Computed values

| Formula | Case | Method | Remark | Initial-state Zn 1s binding-energy shift (relative to its element's mean in the defect-free film) [eV] | Initial-state Zn 1s binding-energy shift (relative to the same atom without the defect) [eV] |
|---|---|---|---|---|---|
| low-density amorphous structure of InGaZnO4 at 5.53 grams per cubic centimetre | Zn atom (with a share of the trapped electrons; neighbours O at 1.97, 2.06 and 2.09 Å; nearest metal In at 2.58 Å; 2.43 Å from the defect) at interstitial H (charge -1; as a hydroxyl; nearest metals Zn at 2.4 Å, Zn at 2.5 Å, Zn at 2.7 Å, In at 3.2 Å and Ga at 3.3 Å) | DFT (r2SCAN) | not checked against measurements; a learned potential made the glass; it may ionize in a larger cell; metals trap two of the electrons, and in HSE06 such forms are almost never as stable as charge +1; includes a lasting rearrangement of the glass; without the cell's charged background, about 0.2 eV higher per unit of positive charge; with the core hole its sign may differ | 0.58 | 0.35 |